DFT results

When Heusler Co2MnSi (Fm-3m) is calculated with r²SCAN+DMFT at 600 K with a fixed double counting, paramagnetic, with an assumed rate for phonons, the dc resistivity ρ at T = 600 K (DMFT) is 170 uOhm cm and the S(600 K) from paramagnetic DMFT is -25 μV K⁻¹.
We ran HSEsol, of the electrons alone, at long wavelengths on AlIn₂N₃ (Cmc2₁) and found that its linear birefringence is 0.023 and its n is 2.361.
We ran r²SCAN+U on GaMnSbO₅ (Pbam) and found that its crystallographic density Dx is 5.99 g cm⁻³ and its signed distance to the hull of all other phases (positive above) is 181 meV atom⁻¹.
When Cd₇Ag (Fm3̄m) is calculated with r2SCAN meta-GGA, the E_form is 0.01 eV/atom.
When Al₄GaAgS₈ (F4̄3m) (temperature: 300) is calculated with r2SCAN meta-GGA, the maximum directional lattice thermal conductivity at 300 K from the Boltzmann transport equation with r2SCAN is 3.04 W/mK, the mean κ_lat at 300 K with no phonon–isotope scattering (r2SCAN phonon BTE) is 3.06 W/mK, the four-phonon scattering rate of heat-carrying phonons normalized to their total rate at 300 K (Boltzmann equation, r2SCAN functional) is 6.2 %, the MFP below which phonons contribute 50% of κ_lat at 300 K (r²SCAN, BTE) is 35.0 nm, the r2SCAN-BTE κl ∥ a at 300 K is 3.04 W/mK and the κL along b at 300 K (r2SCAN, phonon BTE) is 3.04 W/mK.
When stillwellite-type BaBAsO₅ is calculated with strained cells' levels (r²SCAN, without spin-orbit coupling), the electron DP constant is 2.7 eV.
When the (001) surface of Ca4Ti3O10 (Pbca) is calculated with r²SCAN+rVV10, the ionization potential (IP) is 4.62 eV.
When PbAg₂S₃ (P2₁/c) is calculated with r2SCAN meta-GGA, the shear modulus μ is 8 GPa and the Young's modulus is 22 GPa.
When Nb₄BaO₅F (P4/mmm) is calculated with r2SCAN meta-GGA, the transport spin polarization (negative if minority spins dominate) is 0.00 %, the lowest Drude plasma frequency in any crystal direction is 0.41 eV, the plasma frequency maximized over polarization directions is 3.69 eV, the ρλ figure of merit is 28.0 10⁻¹⁶ Ω m², the minimum ρλ over the transport axes is 18.8 10⁻¹⁶ Ω m² and the √⟨v_F²⟩ is 5.11 10⁵ m/s.
We ran r2SCAN meta-GGA on Pd₂GdSi (Pnma) and found that its volume per atom is 17.8 Å3/atom.
We ran AMSET without the carriers' screening of phonons (r²SCAN's bands fitted to HSE06's, with spin-orbit coupling) on Bi₂SrTe₄ (R3̄m) and found that its AMSET electron drift mobility at T = 600 K is 110 cm²/Vs, its maximum n-type power factor at 600 K (AMSET) is 3.6 μW/(cm K²), its thermoelectric power from AMSET for 10¹⁹ electrons/cm³ at 600 K is -139 μV K⁻¹, its peak n-type ZT at 600 K with an assumed lattice thermal conductivity is 0.17, its AMSET electron mobility along the second-best axis at 600 K is 160 cm²/Vs and its Fröhlich scattering rate for electrons in the pristine material at 600 K is 100.6 per ps.
We ran Meep, on r²SCAN+U with the gap of HSE06 on VMn₂O₅ (Pnma) and found that its wire-grid polarisation extinction ratio for 365 nm light is 6.8 dB and its transmission of the wire grid at 365 nm is 84 %.